DFT results

r²SCAN run on an O vacancy with added 2 H near the interface of orthorhombic Hf0.5Zr0.5O2(100) on amorphous SiO2, 5.7 Å into the amorphous SiO2 from interface 1 (remark: one site in one model; includes a wider rearrangement of the stack; not checked against measurements) finished: binding energy against dissociation into 2 free H atoms (positive = bound), with charge +2 conserved = 6.48 eV, binding energy against dissociation into 2 free H atoms (positive = bound), with charge +1 conserved = 4.24 eV, binding energy (positive if bound) relative to 2 free H atoms (Fermi level at the VBM of orthorhombic Hf0.5Zr0.5O2) = 6.48 eV, binding energy (positive if bound) relative to 2 free H atoms (Fermi level at mid-gap of orthorhombic Hf0.5Zr0.5O2) = 6.48 eV
r²SCAN run on O vacancy with 2 added H atoms near the amorphous Al2O3/amorphous SiO2 interface, in the amorphous SiO2, 0.5 Å away from interface 1 (remark: one site in one model; a lower state of another sort isn't counted; the passivant doesn't stay bonded at the defect; includes a wider rearrangement of the stack; an unsure charge correction; not checked against measurements) finished: binding energy against dissociation into 2 free H atoms (positive = bound), at E_F = E_V of amorphous Al2O3 = 8.20 eV
HISS run on O vacancy with 2 H atoms added near the interface between amorphous Al2O3 and β-Ga2O3(-201), in the amorphous Al2O3, 0.7 Å away from interface 2 (remark: one site in one model; not checked against measurements) finished: binding energy (positive if bound) relative to 2 free H atoms (Fermi level at the CBM of β-Ga2O3) = 3.17 eV
HSE run on V_Ga + 2 H near the Al2SiO5/GaN(0001) interface, 3.5 Å into the GaN from its (0001) gallium-face interface with Al2SiO5 (interface 1) (remark: one site in one model; not checked against measurements) finished: binding energy against dissociation into 2 free H atoms (positive = bound), with charge 0 conserved = 9.67 eV, binding energy against dissociation into 2 free H atoms (positive = bound), with charge -1 conserved = 9.90 eV, E_b relative to 2 isolated H atoms (E_b > 0 if bound), E_F at the conduction band minimum of GaN = 7.76 eV
HISS run on V_N–2H complex near the Si3N4/Si(001) interface, in the amorphous Si3N4, 3.7 Å away from interface 1 (remark: one site in one model; the defect moves or rebonds away from this site; not checked against measurements) finished: binding energy against dissociation into 2 free H atoms (positive = bound), with charge -1 conserved = 5.17 eV, binding energy vs. 2 free H atoms (bound if > 0), Fermi energy at the conduction-band minimum of Si = 5.17 eV
HISS run on 2H-decorated Si vacancy near the HfSiO4/Si(001) interface, at a depth of 3.1 Å in Si, measured from interface 1 between its upper (001) face and HfSiO4 (remark: one site in one model; includes a wider rearrangement of the stack; the defect moves or rebonds away from this site; not checked against measurements) finished: binding energy against dissociation into 2 free H atoms (positive = bound), with charge 0 conserved = 5.14 eV, binding energy against dissociation into 2 free H atoms (positive = bound), with charge -1 conserved = 5.18 eV, dissociation energy into 2 free H atoms, Fermi level at the VBM of Si = 5.14 eV, binding energy relative to 2 free H atoms (positive if bound), Fermi level at mid-gap of Si = 5.14 eV, binding energy vs. 2 free H atoms (bound if > 0), Fermi energy at the conduction-band minimum of Si = 5.14 eV
HISS run on 2 H added to a Ga vacancy near the interface of a-HfO2 deposited on a-InGa3Zn2O8, in the amorphous InGa3Zn2O8, 3.0 Å away from interface 1 (remark: one site in one model; the defect moves or rebonds away from this site; includes a wider rearrangement of the stack; a lower state of another sort isn't counted; the passivant doesn't stay bonded at the defect; an unsure charge correction; not checked against measurements) finished: binding energy against dissociation into 2 free H atoms (positive = bound), at E_F = E_V of amorphous InGa3Zn2O8 = 9.63 eV
HSE run on a Si vacancy with added 2 H near the interface of HfO2 on Si(001), 3.1 Å into the Si from interface 1, the upper (001) face of Si against HfO2 (remark: one site in one model; not checked against measurements) finished: binding energy against dissociation into 2 free H atoms (positive = bound), with charge -1 conserved = 5.93 eV, binding energy against dissociation into 2 free H atoms (positive = bound), with charge -2 conserved = 5.37 eV, binding energy vs. 2 free H atoms (bound if > 0), Fermi energy at the conduction-band minimum of Si = 5.74 eV